Q: What does DFT-PBE give for the Ni-Co-Pt-Al compound NiCoPtAl3 (space group P4mm, tetragonal)?
A: The formation energy is -0.72 eV/atom.

Task: estimate the MACE-MPA-0 (machine-learned potential) result for ordered Ta0.5Nb2.5N5 (space group Cm, monoclinic).
Answer: formation energy -0.87 eV/atom

Q: What does PBE+D4 give for ordered Cd0.25Hg0.5Zn0.25S (space group Cm, monoclinic) (remark: doubtful: it includes the strain energy of another functional's geometry)?
A: The formation energy is -0.52 eV/atom.

Task: estimate the DFT-PBEsol result for lithium silver selenide (LiAg3Se2) (space group C2/m, monoclinic).
Answer: formation energy -0.31 eV/atom

Task: estimate the r²SCAN+rVV10 result for GePb2SiC3Sn (space group Pmm2) (remark: doubtful: it includes the strain energy of another functional's geometry).
Answer: formation energy 0.85 eV/atom

Task: estimate the PET-MAD-S 1.6 (machine-learned potential) result for Ta4C3N (space group Fmm2, orthorhombic).
Answer: formation energy -0.59 eV/atom

Task: estimate the DFT-PBEsol result for In4AsSb3 (space group P-43m).
Answer: formation energy -0.09 eV/atom

Q: What does r²SCAN+D3(BJ) give for ordered In0.5Al0.5P (space group Cm, monoclinic) (remark: doubtful: it includes the strain energy of another functional's geometry)?
A: The formation energy is -0.53 eV/atom.

Q: What does MS2 give for PbSnO3 (space group R3c) (remark: doubtful: it includes the strain energy of another functional's geometry)?
A: The formation energy is -1.62 eV/atom.

Q: What does AM05 give for ordered MnSi0.75Ge0.25 (space group R3, rhombohedral) (remark: doubtful: it includes the strain energy of another functional's geometry)?
A: The formation energy is -0.49 eV/atom.

Task: estimate the PET-MAD-S 1.6 (machine-learned potential) result for a 2D slab of GeSb2Se4 (space group R3m, rhombohedral) (1L) (remark: doubtful: it includes the strain energy of another functional's geometry).
Answer: formation energy -0.20 eV/atom

Q: What does DFT-PBEsol give for Al4As3PO16 (space group I-4, tetragonal)?
A: The formation energy is -2.20 eV/atom.